DFT results

crystal	case	theory	remark	result
clean (010)-oriented NiSi surface (Pnma convention, b shorter than a and c)	surface Ni atom (bonded to 4 Si, and to Cl of the adsorbate; 0.2 Å above the adsorbate-free surface's top heavy atom) beside reacted SiHCl3 (split into Cl2HSi (on Ni and Si) and Cl (on Si)), at a coverage of 0.89/nm²	RPBE ΔSCF on r²SCAN+rVV10 geometries	its lab check passed, but had no case like this; the thin slab distorts; the surface is metastable, as it has a lower form; its calibration, in a metal, may not carry over; other products may be lower	Ni 2p3/2 core-level binding energy relative to EF (calibrated against one experimental peak) 852.79 eV
pristine NiAl (110) facet	surface Ni atom (bonded to 6 Al and 3 Ni, and to W of the adsorbate; 0.3 Å below the adsorbate-free surface's top heavy atom) beside intact adsorbed WF6, at a coverage of 1.08/nm²	RPBE ΔSCF on r²SCAN+rVV10 geometries	its lab check passed, but had no case like this; partly dissociated, with a bond stretched by over 18%; may be in another magnetic state; at best metastable, as a reacted form is lower	Ni 2p3/2 core-level binding energy relative to EF (calibrated against one experimental peak) 853.12 eV; nickel 2p3/2 core-electron binding energy shift (ΔCEBE) from the same level in the substrate 0.24 eV